Q: What does r2SCAN+rVV10 give for a surface O atom (bonded to H and 2 La; accepting an H bond from O; 0.2 Å above the adsorbate-free surface's top heavy atom) beside intact adsorbed MeOH on hydroxylated (0001) slab of hexagonal La$_2$O$_3$ (OH coverage: 10.0 nm⁻²) (surface concentration Γ = 0.83 nm⁻²) (remark: one of several forms of this termination; the surface is metastable, as it has a lower form; a bond of the surface opens)?
A: The length of the O–H bond is 0.96 Å, the shortest O–La bond length is 2.55 Å, the max. O-La bond distance is 2.57 Å and the H-to-acceptor distance in the hydrogen bond received from oxygen is 1.52 Å.

Q: What does r2SCAN+rVV10 give for an O atom (bonded to H and C, and to Hf of the surface; donating an H bond to O) of intact adsorbed iPrOH on monoclinic HfO$_2$(001) after fluorination, with 7.6 F atoms/nm² in bridge sites (surface concentration Γ = 0.95 nm⁻²) (remark: one of several forms of this termination; the surface is metastable, as it has a lower form)?
A: The length of the O–H bond is 0.98 Å, the length of the O–C bond is 1.47 Å, the interatomic distance of the O-Hf bond (adsorbate to substrate) is 2.23 Å, the H···O distance of the donated hydrogen bond is 1.93 Å and the height h above the top non-H atom of the adsorbate-free slab is 0.9 Å.

Task: estimate the r2SCAN+rVV10 result for a surface O atom (bonded to H and In; accepting an H bond from O, donating an H bond to O; level with the adsorbate-free surface's top heavy atom) beside the adsorbed product of the step O-Si(OEt)3* + H2O → O-Si(OH)(OEt)2* + EtOH (earlier: Si(OEt)4 binds at O-H and loses OEt as EtOH) on amorphous InGaZnO$_4$ surface at a coverage of 6.9 OH per nm² (surface concentration Γ = 0.86 nm⁻²) (remark: one small patch, and a learned potential made the glass; the surface is metastable, as it has a lower form; the product may have lower forms).
Answer: length of the O–H bond 0.97 Å, length of the O–In bond 2.06 Å, H···O distance of the donated hydrogen bond 2.13 Å and H-to-acceptor distance in the hydrogen bond received from oxygen 1.68 Å

Task: estimate the r2SCAN+rVV10 result for an O atom (bonded to H and C; donating an H bond to O) of intact adsorbed hexafluoroacetylacetone (enol) on bare In0.5Ga0.5As(110) (coverage 0.69 per nm²) (remark: the alloy is an ordered stand-in).
Answer: length of the O–H bond 1.00 Å, length of the O–C bond 1.39 Å, H···O distance of the donated hydrogen bond 1.63 Å and height h above the top non-H atom of the adsorbate-free slab 1.0 Å